Calculated properties

## Ni$_4$O$_8$SiTi (space group No. 216), in the Ni$_4$TiGeO$_8$ lattice
MACE-MPA-0 (machine-learned potential) results
lowest zone-centre optic mode frequency (negative when imaginary): 131.7 cm^-1

## α-cristobalite-like carbon dioxide
DFT-PBEsol results
lowest zone-centre optic mode frequency (negative when imaginary): 157.9 cm^-1